Simulation summary

- trigonal In2AlP3 in #156, Hg incorporated on the In sublattice (site 2 of 2), 25% Hg-doped: DFT (PBE) length of lattice vector a 4.080 Å, unit-cell edge length c 10.12 Å, avg. dopant–NN distance (4 neighbors) 2.564 Å, relative variation of the volume per atom -0.607 %
- ZnCdS2 in P-4m2: DFT (PBEsol) density 4.613 g cm⁻³, mean distance to the closest neighbouring atom 2.380 Å, mean Cd–neighbor distance (4 nearest neighbors) 2.503 Å, mean Zn–neighbor distance (4 nearest neighbors) 2.339 Å